First-principles data

polar orthorhombic hafnium(IV) oxide (Pca2_1), silicon-oxygen pair (Si_Hf–O_i), in its lowest form at each charge
functional: HSE06 hybrid DFT
remark: not checked against measurements
P_min (q = 0), lowest principal value of the elastic dipole tensor P_ij (P > 0 for expansion): -1.2 eV
intermediate eigenvalue of the elastic dipole tensor in charge state 0 (positive for lattice expansion): 5.9 eV
P_1 in the 0 charge state (elastic dipole principal values ordered P_1 ≥ P_2 ≥ P_3, positive for dilatation of the crystal): 15.2 eV

4H-carborundum, boron-for-silicon substitution (B_Si), in its lowest form at each charge
functional: r2SCAN meta-GGA
remark: not checked against measurements
lowest diagonal component of the elastic dipole tensor in its principal axes, for charge state -1 and a Fermi level at the valence band edge (positive if it swells the crystal): -10.3 eV
intermediate principal value of the force dipole tensor (elastic dipole, positive for dilation of the crystal) in the -1 charge state, E_F at the valence band top: -10.3 eV
highest principal component of the elastic dipole tensor, P_max (charge state -1, Fermi level at the valence band maximum, positive for expansion of the host): -5.7 eV